Simulation summary

With r2SCAN+rVV10, we obtain for Ti4SnGe6TcF32 (Cm, #8) (remark: the magnetic order is undecided) a magnetic moment of 0.11 μB/atom.
With hybrid DFT (HSE06), we obtain for Sr3Y2Ge3O12 (Ia-3d, #230) a magnetic moment of 0.00 μB/atom.
With DFT (r2SCAN), we obtain for zinc orthosilicate (Zn2SiO4) (Fd-3m, #227) a magnetic moment of 0.00 μB/atom.
Calculations on MgAl4As4Te (Pca21, #29) with r2SCAN+rVV10 yield a magnetic moment of 0.00 μB/atom.
With DFT (r2SCAN), we obtain for Cu2HgZn3Al2Te8 (C2, #5) a magnetic moment of 0.00 μB/atom.
With DFT (r2SCAN), we obtain for Hf3As2 (Pnma, #62) a magnetic moment of 0.00 μB/atom.
With HSE06+D3, we obtain for NaSr2I5 (Pbam, #55) a magnetic moment of 0.00 μB/atom.
With DFT (r2SCAN), we obtain for TmCrO4Cl (C2/m, #12) (remark: 4f moments left out) a magnetic moment of 0.00 μB/atom.
With DFT (PBEsol), we obtain for Ba2NdAg2 (P4/mbm, #127) (remark: 4f moments left out) a magnetic moment of 0.00 μB/atom.
With DFT (r2SCAN), we obtain for PdIrO4 (P2/m) a magnetic moment of 0.00 μB/atom.
Calculations on Pt3GaGe5 (P3m1, #156) with DFT (r2SCAN) yield a magnetic moment of 0.00 μB/atom.
Calculations on Mg2PtO4 (P4122) with DFT (r2SCAN) yield a magnetic moment of 0.00 μB/atom.
With r2SCAN+rVV10, we obtain for LiBi3O3SICl (P21/m) a magnetic moment of 0.00 μB/atom.
Calculations on MnNi2InN (P-3m1, #164) with DFT (r2SCAN) yield a magnetic moment of 0.00 μB/atom.
Calculations on Ir2Ga2Ge (P-4c2) with DFT (r2SCAN) yield a magnetic moment of 0.00 μB/atom.
With hybrid DFT (HSE06), we obtain for ScAl3N4 (Pmn21) a magnetic moment of 0.00 μB/atom.
With DFT (r2SCAN), we obtain for LiMnSe2 (P-3m1, #164) (remark: the magnetic order is undecided) a magnetic moment of 1.00 μB/atom.
Calculations on Sr13YCu27PdO28 (P1, #1) with B3LYP yield a magnetic moment of 0.00 μB/atom.
Calculations on CsMgAlTe3 (C2/c, #15) with r2SCAN+rVV10 yield a magnetic moment of 0.00 μB/atom.
Calculations on ZnAl (P63/mmc) with DFT (r2SCAN) yield a magnetic moment of 0.00 μB/atom.
Calculations on Ca12SiC23 (Pm) with r2SCANh yield a magnetic moment of 0.00 μB/atom.
With hybrid DFT (HSE06), we obtain for Ba3TiO5 (P4/ncc, #130) a magnetic moment of 0.00 μB/atom.
With r2SCAN+rVV10, we obtain for cubic arsenic(III) oxide a magnetic moment of 0.00 μB/atom.
With r2SCAN+rVV10, we obtain for Hg(HF)(OH)F (P21, #4) a magnetic moment of 0.00 μB/atom.